Calculated properties

compound	symmetry	case	theory	remark	relative formation energy of F (most stable site = 0) under extreme Al-rich conditions, at which a native defect forms at no energy cost [eV]	relative formation energy of F (most stable site = 0) under extreme Zr-rich conditions, at which a native defect forms at no energy cost [eV]	formation energy relative to the most stable F site, at the midpoint of the chemical potential range [eV]
Al3Zr	I4/mmm	off-center F on Al's site, the 4d Al site, D023 structure	PBEsol	not checked against measurements	2.68	0.59	1.03